Task: estimate the r2SCAN meta-GGA result for grain boundary diffusion of Cl along the Σ7 (321)[1̄11] symmetric tilt boundary in fcc Cu (remark: this method missed its lab check).
Answer: Cl–V pair migration energy along [1̄11] (Cu sites) 0.98 eV and Cl–V pair migration energy along [14̄5] (Cu sites) 0.98 eV